Simulation summary

β-silicon nitride [P63/m], Ta_Si defect, total magnetic moment 1 μB for q = 0 and 0 μB for q = -1 / HISS (remark: the spin is unsure; a lower electronic state was found; such values missed their lab check) / emission width at 0 K (electron capture at charge 0): 0.50 eV / emission width at 0 K (hole capture at charge -1): 0.62 eV
diamond cubic silicon, Sc_i defect, total magnetic moment 1 μB for q = +2 and 2 μB for q = +1 / DD-r2SCAN (remark: the spin is unsure; such values missed their lab check) / emission width at 0 K (electron capture at charge +2): 0.09 eV / emission width at 0 K (hole capture at charge +1): 0.10 eV